DFT results

| Compound | Space group | Case | Functional | Remark | Result |
|---|---|---|---|---|---|
| B2 CuPd | - | zirconium substitutional on copper (ZrCu), 1 in every 16 substituted | r2SCAN | doubtful: the average over energy may be far from the value at the Fermi level itself, and can even change the other way | density of states within about 0.4 eV of the Fermi level 0.422 states/eV per atom |
| CoPd$_{3}$ | #123 | silver substitutional on palladium (AgPd) (next to 12 Pd), 1 in every 24 substituted | HSE12s | - | density of states within about 0.4 eV of the Fermi level 0.282 states/eV per atom; spin polarisation near the Fermi level -25.90 %; largest spin moment on one atom 2.595 μB |
| Y3Au4Si4 | Immm | - | LDA | - | density of states within about 0.4 eV of the Fermi level 0.380 states/eV per atom |
| GaSrZn$_{3}$ | #107 | neutral oxygen interstitial defect (O$_{\mathrm{i}}$), 25 atoms per supercell | mBEEF | - | density of states within about 0.4 eV of the Fermi level 0.334 states/eV per atom |